DFT results

[DFT (r2SCAN)] La3Ge6N11 [P4bm, No. 100]: calculated band gap = 3.44 eV
[DD-RSH-CAM with spin-orbit coupling] TiAlYBaO6 [Cm, No. 8]: calculated band gap = 4.33 eV
[r2SCAN+rVV10] RhTe3 [P21/c, No. 14]: calculated band gap = 0.14 eV
[DFT (r2SCAN)] GaSc2S4 [C2/m, No. 12]: calculated band gap = 1.20 eV